DFT results

Formula; System; Theory; Remark; Result
a-Ga2O3; O atom (bonded to 3 Ga at 1.85 to 1.97 Å), quenched, defect-free, sample ID 6; LAK on r²SCAN geometries; "such values missed their lab check; a learned potential made the glass; the sign means little, as η is near 1"; ¹⁷O C_Q -3.57 MHz
non-crystalline In-Zn oxide of metal composition In:Zn = 2:1; "O atom (bonded to 2 In and 1 Zn; 3.16 Å from the defect) at an O vacancy holding one H (charge +1; as H on metal; the missing O was bonded to 2 In and 2 Zn; nearest metals Zn at 1.8 Å, Zn at 2.0 Å, In at 2.1 Å, In at 3.0 Å and In at 3.7 Å)"; HSE06 on r²SCAN geometries; "such values missed their lab check; a learned potential made the glass; includes a lasting rearrangement of the glass"; ¹⁷O C_Q 4.75 MHz
amorphous Ga-Zn oxide (Ga:Zn = 1:1); "O atom (bonded to 1 Ga and 3 Zn; 3.68 Å from the defect) at an O vacancy with one H 2.2 Å away (charge -1; as H on metal; the missing O was bonded to 1 Ga and 3 Zn; the metals nearest to the vacant site are Ga at 1.5 Å, Zn at 1.7 Å, Zn at 1.8 Å, Zn at 2.0 Å and Ga at 3.3 Å)"; HSE06 on r²SCAN geometries; "such values missed their lab check; a learned potential made the glass; metals trap two of the electrons"; ¹⁷O C_Q 1.69 MHz
amorphous InGaZnO_x (In/Ga/Zn molar ratio 1/1/2); O atom (bonded to 2 In, 1 Ga and 1 Zn at 1.88 to 2.22 Å), quenched, defect-free, sample ID 7; LAK on r²SCAN geometries; "such values missed their lab check; a learned potential made the glass"; ¹⁷O C_Q -1.91 MHz
amorphous In-Ga-Zn oxide (In:Ga:Zn = 2:1:1); "O atom (bonded to 3 In and 1 Ga; 3.56 Å from the defect) at an O vacancy with one H 2.6 Å away (charge -1; as H on metal; the missing O was bonded to 2 In and 2 Zn; the metals nearest to the vacant site are Zn at 1.6 Å, In at 1.9 Å, In at 2.1 Å, Zn at 2.5 Å and Zn at 3.5 Å)"; HSE06 on r²SCAN geometries; "such values missed their lab check; a learned potential made the glass; metals trap two of the electrons, and in HSE06 such forms are almost never as stable as charge +1"; ¹⁷O C_Q 3.22 MHz
non-crystalline In-Ga oxide of metal composition In:Ga = 1:2; "O atom (bonded to 1 In and 3 Ga; 3.62 Å from the defect) at an O vacancy holding one H (charge -1; as H on metal; the missing O was bonded to 2 Ga; nearest metals Ga at 1.4 Å, Ga at 1.7 Å, Ga at 2.6 Å, In at 2.9 Å and In at 3.5 Å)"; LAK on r²SCAN geometries; "such values missed their lab check; a learned potential made the glass; metals trap two of the electrons, and in HSE06 such forms are almost never as stable as charge +1"; ¹⁷O C_Q 2.20 MHz
amorphous InGaZnO_x (In/Ga/Zn molar ratio 2/3/1); "O atom (bonded to 2 Ga and 2 Zn; 3.60 Å from the defect) at interstitial H (charge -1; as H on metal; nearest metals Ga at 1.9 Å, Ga at 2.0 Å, In at 2.0 Å, Zn at 2.6 Å and In at 3.3 Å)"; r2SCAN; "such values missed their lab check; a learned potential made the glass; usually not the lowest form at this charge"; "¹⁷O C_Q 1.60 MHz; ηQ 0.77"
non-crystalline Ga-Zn oxide of metal composition Ga:Zn = 1:5; "O atom (bonded to 1 Ga and 3 Zn; 3.32 Å from the defect) at interstitial H (charge -1; as a hydroxyl; nearest metals Zn at 2.2 Å, Zn at 2.3 Å, Zn at 2.3 Å, Zn at 2.4 Å and Zn at 2.5 Å)"; LAK on r²SCAN geometries; "such values missed their lab check; a learned potential made the glass; it may ionize in a larger cell; metals trap two of the electrons, and in HSE06 such forms are almost never as stable as charge +1"; ¹⁷O C_Q 3.03 MHz
amorphous In-Ga-Zn oxide (In:Ga:Zn = 1:4:1); "O atom (bonded to 3 Ga; 3.68 Å from the defect) at an O vacancy holding two H (charge 0; as two H on metals; the missing O was bonded to 1 In, 1 Ga and 2 Zn; nearest metals Zn at 1.9 Å, Zn at 2.0 Å, In at 2.2 Å, Ga at 2.3 Å and Ga at 3.6 Å)"; HSE06 on r²SCAN geometries; "such values missed their lab check; a learned potential made the glass; includes a lasting rearrangement of the glass"; ¹⁷O C_Q 3.66 MHz
amorphous In-Ga-Zn oxide (In:Ga:Zn = 3:2:1); O atom (bonded to 2 In and 1 Ga at 1.81 to 2.13 Å), defect-free, quenched sample 3; LAK on r²SCAN geometries; "such values missed their lab check; a learned potential made the glass"; ¹⁷O C_Q 4.62 MHz
non-crystalline In-Zn oxide of metal composition In:Zn = 5:1; "O atom (bonded to 3 In; 2.80 Å from the defect) at interstitial H (charge -1; as H on metal; nearest metals Zn at 1.8 Å, In at 2.0 Å, In at 3.3 Å, In at 3.3 Å and In at 3.4 Å)"; LAK on r²SCAN geometries; "such values missed their lab check; a learned potential made the glass; usually not the lowest form at this charge; the sign means little, as η is near 1"; ¹⁷O C_Q -4.18 MHz
amorphous InGaZnO_x (In/Ga/Zn molar ratio 2/1/3); "O atom (bonded to 1 In and 3 Zn; 3.80 Å from the defect) at interstitial H (charge -1; as a hydroxyl; nearest metals Ga at 2.3 Å, Zn at 2.6 Å, Ga at 2.6 Å, In at 2.8 Å and In at 2.8 Å)"; LAK on r²SCAN geometries; "such values missed their lab check; a learned potential made the glass; metals trap two of the electrons, and in HSE06 such forms are almost never as stable as charge +1; includes a lasting rearrangement of the glass; the sign means little, as η is near 1"; ¹⁷O C_Q 1.88 MHz